First-principles data

At the GGA-PBE level, a (110) slab of ruthenium aluminide (RuAl) (about 11 Å thick) shows a density of states within about 0.2 eV of the Fermi level of 1.004 states/eV per atom.

According to GGA-PBEsol, the (100) surface of tetragonal InSc$_2$YN$_4$ (I4/mmm) (9.3 Å film) has an electron affinity of 2.82 eV.

According to HSE06@PBE, the (11-20) surface of trigonal AlGaAsSb (P3m1) (8.4 Å film) has a calculated band gap of 1.59 eV.

According to PW91, hexagonal titanium arsenide (TiAs) (P6$_3$/mmc) has a density of states within about 0.2 eV of the Fermi level of 0.482 states/eV per atom.

At the PBE+D3(BJ) level, chlorine on the sulfur site (site 3 of 5) in monoclinic Mo$_2$Ta$_2$S$_5$Te$_3$ (Cm) (1 in 10) shows a lattice constant a of 26.54 Å, a lattice constant b of 3.258 Å, a lattice constant c of 5.800 Å, a mean distance from the doped site to its 3 nearest neighbours of 2.522 Å and a change in volume per atom of 0.680 %.

According to GGA-PBEsol, Na3SbO3 (I-43m) has a formation energy of -1.56 eV/atom.

At the DFT-LDA level, the (001) surface of C11b NbSi2 (I4/mmm) (12.2 Å film) shows a surface energy of 1.99 J/m2.

According to PBE+D3, rhombohedral AlCd (R-3m) has a calculated band gap of 0.00 eV.

According to GGA-PBEsol, the (11-20) surface of rhombohedral NiTiSi$_4$ (R-3m) (7.3 Å film) has a work function of 4.58 eV.

At the LDA+SOC level, a freestanding sheet of orthorhombic copper aluminum diselenide (CuAlSe$_2$) (Amm2) (1 layer) (remark: doubtful) shows a work function of 4.68 eV.

According to AM05, the (100) surface of orthorhombic Cd$_2$SeS (Pmn2$_1$) (6.4 Å film) has an ionization energy of 5.62 eV.

According to rev-vdW-DF2, a freestanding sheet of rhombohedral Bi$_2$SeTe$_2$ (R3m) (2 layers) (remark: doubtful) has an ionization energy of 5.87 eV.

According to GGA-PBEsol, the (11-20) surface of rhombohedral ZnMgSe$_2$ (R3m) (8.2 Å film) has an electron affinity of 3.73 eV.

At the optB88-vdW level, monoclinic NbTi$_5$N$_6$ (C2/m) shows a density of states within about 0.4 eV of the Fermi level of 0.423 states/eV per atom.

At the GGA-PBEsol level, the (010) surface of Ga4P2AsSb (Cm) (8.0 Å film) shows a surface energy of 0.67 J/m2.

According to GGA-PBEsol, a (101) film of Th2Cu (about 9 Å thick, with Ag for the outermost Cu) has a work function of 3.47 eV.